## Cd6Se2STe3 in P31m
Stillinger-Weber (force field) results
transverse wave speed c_T in a polycrystalline solid: 2.091 km/s
Debye temperature derived from elastic moduli: 222.7 K

## Ga5NP3As in Imm2, (100) surface, 3.8 Å film
r²SCAN results
ionisation energy: 5.22 eV